Task: estimate the r²SCAN result for a (10-10)-oriented surface of Ti2Ge [P-62m] (11.9 Å slab).
Answer: density of states within about 0.2 eV of the Fermi level 0.896 states/eV per atom

Task: estimate the r²SCAN result for neutral interstitial O (O_i) in ZnIn2 [Fm-3m] (24-atom simulation cell).
Answer: largest shift of a host atom 0.444 Å

Q: What does r²SCAN+rVV10 give for a neutral In vacancy (V_In) (site 4 of 5) in In5AlN5As [P3m1] (36-atom cell, μ_i = μ_i(pure element)) (remark: doubtful: a label or description may not fit the structure that was computed)?
A: The formation energy is -0.6 eV.

Task: estimate the MACE-MPA-0 (machine-learned potential) result for a neutral Ir-on-Li antisite defect (Ir_Li) in KLi6IrO6 [R-3m] (28-atom cell, μ_i = μ_i(pure element)).
Answer: formation energy 5.0 eV

Task: estimate the GGA-PBEsol result for Ga3Al3B2P8 [R3m].
Answer: elastic constant C13 50.44 GPa, elastic constant C33 216.8 GPa, elastic constant C44 48.28 GPa, Poisson's ratio (Hill average) 0.259 and Vickers hardness (empirical estimate) 8.317 GPa

Task: estimate the GGA-PBEsol result for a (11-20) film of HgZnS2 (about 8 Å thick (on the ordered crystal's own axes), with Te for the outermost S).
Answer: mean distance to the nearest neighbour 2.373 Å, height between the outermost atoms 7.555 Å and distance from a replaced site to the nearest atom of the rest of the film 2.571 Å

Q: What does r²SCAN give for Pd10Au2In3Bi [Pmmm]?
A: The mean distance from Bi to its 12 nearest neighbours is 2.890 Å.

Q: What does GGA-PBEsol give for Co at the Ta position (Co_Ta) in anti-CdI2-type ditantalum carbide (1 out of 18) (remark: doubtful)?
A: The substitution energy is 2.4 eV.

Task: estimate the DFT-LDA result for the (10-10) surface of Cu2Al [P-3m1] (14.2 Å film) (remark: doubtful: the cells may differ in a second way, such as a distortion that only some of them made, so their differences needn't come from the stated change).
Answer: work function 4.5 eV

Task: estimate the r²SCAN+SOC result for a (100)-oriented surface of Hf2NiZnN [P4/nmm] (10.2 Å slab).
Answer: work function 3.8 eV

Q: What does r²SCAN give for a (101)-oriented surface of Cs2PoCl2Br4 [I4/mmm] (6.3 Å slab)?
A: The ionization potential is 6.6 eV.

Q: What does MS1 give for a (110) slab of Mg4In3Ga2 (thickness: approx. 8 Å, indexing: ordered cell)?
A: The density of states within about 0.2 eV of the Fermi level is 0.394 states/eV per atom.

Q: What does HSE give for InGa5N6 [C2]?
A: The calculated smallest direct gap is 2.459 eV.

Task: estimate the GGA-PBEsol result for a neutral Nb-on-Sb antisite defect (Nb_Sb) in Nb5GaSb2 [C2/c] (32-atom simulation cell).
Answer: density of states within about 0.4 eV of the Fermi level 0.654 states/eV per atom

Task: estimate the PET-OMat-S (machine-learned potential) result for a neutral Ba vacancy (V_Ba) (13-fold site) in Ba7Al4Ge9 [Fmm2] (40-atom cell, μ_i = μ_i(pure element)).
Answer: formation energy 2.0 eV

Q: What does HSE12s give for barium iridium trioxide [C2/c]?
A: The density of states within about 0.4 eV of the Fermi level is 0.377 states/eV per atom.

Task: estimate the GGA-PBEsol result for HfTi2Mn8Zn [P3m1].
Answer: formation energy -0.2 eV per atom

Task: estimate the HSE06+D3 result for As4Se3SBr4 [Cm].
Answer: volume 28 Å³ per atom

Q: What does GGA-PBEsol give for a (010)-oriented surface of W2Mo2Co [Cm] (4.7 Å slab)?
A: The surface energy is 3.4 J/m².

Q: What does GGA-PBEsol give for a (001)-oriented surface of NpS2 [P4/nmm] (22.4 Å slab)?
A: The density of states within about 0.2 eV of the Fermi level is 1.890 states/eV per atom, the spin polarisation near the Fermi level is 84.67 % and the largest spin moment on one atom is 3.550 μB.

Task: estimate the BEEF-vdW result for the (110) surface of TiVO4 [Pmc21] (10.4 Å film).
Answer: ionization potential 5.6 eV

Task: estimate the r²SCAN result for IrAsTe [P2_13].
Answer: formation energy -0.5 eV per atom

Q: What does r²SCAN give for a (010)-oriented surface of Sc3RhCo2Ge3 [Amm2] (22.1 Å slab)?
A: The mean distance to the nearest neighbour is 2.527 Å, the distance between the film's outermost nuclei is 20.97 Å and the shortest distance between two atoms is 2.358 Å.

Q: What does HSE give for the (10-11) surface of Ni2AuIn4 [R-3m] (7.2 Å film)?
A: The calculated band gap is 0.0 eV.